DFT results

With DFT (r2SCAN), we obtain for WPd₃ [I4/mmm] (under 10 GPa) (remark: without LO-TO splitting) a highest-frequency Γ mode without LO–TO splitting of 244 cm⁻¹.